DFT results

bare, unpassivated amorphous InGaZnO4, surface Ga atom (bonded to 3 O, and to N of the adsorbate; 1.9 Å below the adsorbate-free surface's top heavy atom) beside reacted ZrCp(NMe2)3 (split into C9H17N2Zr (on O and Zn) and C2H6N (on Ga)), adsorbed at an areal density of 0.86/nm²; HSE06 ΔSCF on r2SCAN+rVV10 geometries (remark: its lab check passed, but had no case like this; one small patch, and a learned potential made the glass; its calibration, in a metal, may not carry over; other products may be lower); Ga 2p3/2 XPS binding energy referred to the vacuum level of the surface before adsorption and calibrated to a single measured peak: 1122.90 eV